Computed values

Within HSE06, ordered Al0.5Ga0.5O (Imm2) (remark: doubtful: it includes the strain energy of another functional's geometry) is found to have a formation energy referenced to the Immm phases of GaO and AlO of -49.28 meV atom⁻¹.